HSE06 gives Cs2SiAs2 (Ibam) a theoretical least direct gap of 2.23 eV and a theoretical band gap with spin-orbit coupling of 1.78 eV.
r²SCAN gives triclinic Sr2La8Si5CO26 (P1, triclinic) an energy of formation of -3.4 eV/atom.
r2SCAN, against HSE06's band edges predicts that an Au atom occupying a Ti lattice site in monoclinic Ti9SnO20 (C2/m, monoclinic) has a defect's donor level, below the conduction-band bottom of 1.75 eV, a defect's acceptor level, above the valence-band top of 1.81 eV and a defect's deepest level, from the nearer band edge of 1.69 eV.
PBEsol predicts that hexagonal MoCoP2 (P6_3/mmc, hexagonal) has a density of 7.03 g/cm³, an energy above competing phases of -1 meV/atom and a states at Fermi level of 0.46 per eV per atom.
G₀W₀@r2SCAN gives hexagonal Ba3SrNb2O9 (P6_3/m, hexagonal) an electrons' onset of fast impact ionisation by G0W0 of 9.1 eV, a holes' onset of fast impact ionisation by G0W0 of 10.5 eV, a lifetime of electrons 15 eV above the conduction bottom by G0W0 of 1.08 fs and a theoretical band gap by G0W0, as the ionisation rates use it of 5.77 eV.
PBEsol predicts that orthorhombic Th2ZnGa3 (Fmmm, orthorhombic) has a mean energy of a set of vacancies of 2.34 eV.
r2SCAN+rVV10 predicts that monoclinic AgZnInTe3 (Cm, monoclinic) has a density of 5.88 g/cm³, an energy above competing phases of 14 meV/atom and a cohesive energy of 2.88 eV/atom.
HSE06 gives hexagonal antiperovskite Ba3SbN a theoretical least direct gap of 1.43 eV.
r²SCAN gives rhombohedral V3Ru4Si (R-3m, rhombohedral) a bulk modulus of 266 GPa.
r2SCAN+rVV10 gives double perovskite Sr2LuBiO6 a volume of 14 Å³/atom.
r2SCAN+rVV10 predicts that cubic Sr3BiN (Pm-3m, cubic) has an energy of formation of -1.1 eV/atom.
r²SCAN predicts that a (02-21)-oriented surface of trigonal Ir2Al3 (P-3m1, trigonal) has a work function of 4.5 eV.